HSE06 predicts that interstitial Hf in diamond cubic Si (Fd-3m) (charge +1, spin 3/2, about Td symmetry, nucleus: Hf with 10 Si at 2.51 to 2.80 Å, part of the defect and with the most spin) has a net spin on the atom (in its Voronoi cell) of 0.813 electrons, a net s spin on the atom (in its PAW sphere) of 0.004 electrons, a net p spin on the atom (in its PAW sphere) of 0.006 electrons and a net d spin on the atom (in its PAW sphere) of 0.605 electrons. r²SCAN on HSE06 geometries gives N on C's site next to interstitial H in 4H-SiC (P63mc) (4H polytype, charge +1, spin 1/2, on the quasi-cubic site of C, about Cs symmetry, nucleus: Si with 4 C at 1.88 to 1.90 Å, 3.94 Å from the atom with the most spin, mean of 2 alike) (remark: this charge is never the stable one) a net spin on the atom (in its Voronoi cell) of 0.022 electrons. PBEsol on HSE06 geometries gives Hᵢ–V_O in monoclinic HfO₂ (P2₁/c) (charge -2, spin 1/2, on the O site with 4 Hf at a mean 2.20 Å, about C1 symmetry, nucleus: Hf with 6 O at 2.06 to 2.26 Å, 3.38 Å from the atom with the most spin) a net spin on the atom (in its Voronoi cell) of 0.097 electrons. DD-PBE0 on HSE06 geometries predicts that Fᵢ–Fᵢ in low quartz (SiO₂) (charge -1, spin 1/2, about C1 symmetry, nucleus: Si with 2 F at 1.66 to 1.70 Å and 4 O at 1.68 to 1.85 Å, 1.85 Å from the atom with the most spin) (remark: this charge is never the stable one; HSE06, which gave the structure, may spread the hole too far) has a net spin on the atom (in its Voronoi cell) of -0.013 electrons.